DFT results

We ran r2SCAN-L on neutral Vac_Ge in tetragonal TiVGe (I4/mmm, No. 139) (30 atoms per supercell, pure elements as reference) (remark: doubtful: it includes the strain energy of another functional's geometry) and found that its defect formation enthalpy ΔHf is 3.7 eV.
We ran HSE06 on a neutral In-on-Rh antisite in YRhPdIn (F-43m) (32-atom cell, from the pure elements) (remark: doubtful: it includes the strain energy of another functional's geometry) and found that its defect formation enthalpy ΔHf is 1.2 eV.
When a neutral As-on-P antisite in InGa3PAs3 (R3m) (32-atom cell, from the pure elements) is calculated with r2SCAN+rVV10, the defect formation enthalpy ΔHf is 0.0 eV.
When neutral Se_W (site 1 of 3) in trigonal ordered W0.75Mo0.25Se0.25Te1.75 (P3m1, No. 156) (36 atoms per supercell, pure elements as reference) is calculated with SevenNet-l3i5 (machine-learned potential) (remark: doubtful: it includes the strain energy of another functional's geometry), the defect formation enthalpy ΔHf is 2.5 eV.
We ran MS0 on a neutral Pb vacancy (next to 3 S) in Pb5ZnS5Te (P1) (24-atom cell, from the pure elements) (remark: doubtful: it includes the strain energy of another functional's geometry) and found that its defect formation enthalpy ΔHf is 2.2 eV.
We ran r2SCAN on a neutral Nb vacancy (site 4 of 5) in Ta2Nb9 (C2/m) (33-atom cell, Nb-rich) and found that its defect formation enthalpy ΔHf is 3.0 eV.
When neutral Cu_Mo (next to 12 Al) in orthorhombic ordered W0.5Mo1.5CuAl5 (Cmmm, No. 65) (32 atoms per supercell, pure elements as reference) is calculated with r2SCAN, the defect formation enthalpy ΔHf is 1.7 eV.
When neutral V_Zn in tetragonal ordered Mg2.5Zn0.5Ga2 (P4/mmm, No. 123) (40 atoms per supercell, pure elements as reference) is calculated with HSE06 (remark: doubtful: it includes the strain energy of another functional's geometry), the defect formation enthalpy ΔHf is 0.2 eV.